Calculated properties

[HSE06] monoclinic ZrO2 (P21/c), Cl on O's site next to a vacancy of O, charge 0, spin 1/2, on the O site with 3 Zr at a mean 2.09 Å and the O site with 3 Zr at a mean 2.09 Å, about C1 symmetry, nucleus: Zr with 7 O at 2.07 to 2.27 Å, 3.09 Å from the atom with the most spin (remark: hardly checked against measurements for such a metal; much of the isotropic part may be the PAW potential's error; the isotropic part is numerically unsure by about 3 MHz; the orbital term is left out, and may be large; the isotropic part lacks core polarization): ⁹¹Zr principal hyperfine coupling constant of smallest magnitude = 13.5 MHz, intermediate-magnitude principal value of the ⁹¹Zr hyperfine tensor = 31.4 MHz, A(⁹¹Zr) principal value (largest in magnitude) = 38.6 MHz